Calculated properties

- Co diffusion in bulk Ru: r²SCAN (remark: this method missed its lab check) ΔE_sub of Co relative to the most stable Co state there 0.00 eV, energy of substitutional Co paired with an Ru-site vacancy, relative to the lowest-energy Co state there 2.76 eV